Computed values

Q: What does PET-OMat-S (machine-learned potential) give for a Zn_C center (2-fold site) in alpha-magnesium sesquicarbide (1 of 24 replaced)?
A: The ΔE_sub is 4.32 eV.

Task: estimate the DFT-HSE06 result for a Se_As center in IrAsTe (space group No. 198) (1 of 8 replaced) (remark: doubtful: it includes the strain energy of another functional's geometry).
Answer: ΔE_sub 1.17 eV

Task: estimate the DFT-r2SCAN result for a B_C center (site 3 of 5) in Nb2Si3C5 (space group No. 156) (1 of 20 replaced).
Answer: ΔE_sub 0.98 eV

Task: estimate the PET-OMAD-S (machine-learned potential) result for a Hf_Y center in YCu2Al3 (space group No. 191) (1 of 6 replaced).
Answer: ΔE_sub 1.19 eV

Task: estimate the rev-vdW-DF2 result for a Pt_Co center in FeCoAl2 (space group No. 123) (1 of 8 replaced) (remark: doubtful: it includes the strain energy of another functional's geometry).
Answer: ΔE_sub -0.87 eV

Task: estimate the SevenNet-0 (machine-learned potential) result for Pb substituting for Ir in Nb3Ir (space group Pm-3n) (1 in 8).
Answer: ΔE_sub 2.43 eV

Task: estimate the r2SCAN+rVV10 result for a N_O center in RuO2 (ruthenium(IV) oxide) (space group No. 205) (1 of 32 replaced).
Answer: ΔE_sub 2.73 eV

Q: What does TM give for a Re_Pd center in cubic palladium diselenide (1 of 8 replaced) (remark: doubtful: it includes the strain energy of another functional's geometry)?
A: The ΔE_sub is 0.25 eV.

Q: What does DFT-PBEsol give for a Rh_Co center in PdCoO2 delafossite (1 of 7 replaced)?
A: The ΔE_sub is 1.37 eV.

Task: estimate the DFT-HSE06 result for an In_Zn center in Ni4Cu3Zn (space group No. 139) (1 of 4 replaced).
Answer: ΔE_sub -0.20 eV

Task: estimate the BEEF-vdW result for a Mo_Cr center in ordered Hf0.5Zr0.5Cr2 (space group No. 216) (1 of 16 replaced).
Answer: ΔE_sub -0.03 eV

Q: What does rVV10 give for S substituting for Se in BeSe (space group P-3m1) (1 in 18)?
A: The ΔE_sub is -0.75 eV.

Q: What does DFT-HSE06 give for a Ti_Sc center (site 2 of 2) in Ba3Sc4O9 (space group No. 166) (1 of 12 replaced)?
A: The ΔE_sub is 1.40 eV.

Q: What does DFT-PBEsol give for C substituting for Se (site 2 of 3) in Cu2CdSiSe4 (space group Pmn21) (1 in 16)?
A: The ΔE_sub is 3.40 eV.

Q: What does PET-OMat-S (machine-learned potential) give for an In_Al center (8-fold site) in RuRh2Al3 (space group No. 123) (1 of 12 replaced)?
A: The ΔE_sub is 1.92 eV.

Task: estimate the DFT-r2SCAN result for a Cl_Se center (next to 4 Zn) in CdZn3Se2Te2 (space group No. 25) (1 of 8 replaced).
Answer: ΔE_sub 1.23 eV

Task: estimate the MACE-MPA-0+D3(BJ) (machine-learned potential) result for a Br_S center (site 1 of 2) in Pt2S2SeTe (space group No. 11) (1 of 8 replaced).
Answer: ΔE_sub 0.32 eV

Task: estimate the r2SCAN+SOC result for a C_N center (site 4 of 4) in ordered Hf0.125Zr0.875N (space group No. 12) (1 of 24 replaced) (remark: doubtful: it includes the strain energy of another functional's geometry).
Answer: ΔE_sub 1.19 eV

Q: What does DFT-HSE06 give for an Al_As center in Ta4C2SbAs (space group No. 187) (1 of 4 replaced)?
A: The ΔE_sub is 1.55 eV.

Task: estimate the PET-OMat-S (machine-learned potential) result for Rh substituting for Pd in pyrite-type PdN2 (space group Pa-3) (1 in 8).
Answer: ΔE_sub -0.36 eV

Q: What does MACE-MPA-0 (machine-learned potential) give for a H_O center in anti-CdI2-type dititanium oxide (space group No. 164) (1 of 9 replaced)?
A: The ΔE_sub is 4.64 eV.

Q: What does vdW-DF-cx give for a S_Sb center (site 2 of 4) in GaAl7As4Sb4 (space group No. 160) (1 of 12 replaced) (remark: doubtful: it includes the strain energy of another functional's geometry)?
A: The ΔE_sub is -0.35 eV.

Q: What does DFT-HSE06 give for Pd substituting for Ag (9-fold site) in CaAg4Al6 (space group P-6m2) (1 in 12) (remark: doubtful: it includes the strain energy of another functional's geometry)?
A: The ΔE_sub is -2.53 eV.

Task: estimate the BEEF-vdW result for a Bi_Nb center in TaNbMo2S8 (space group No. 25) (1 of 4 replaced).
Answer: ΔE_sub 4.45 eV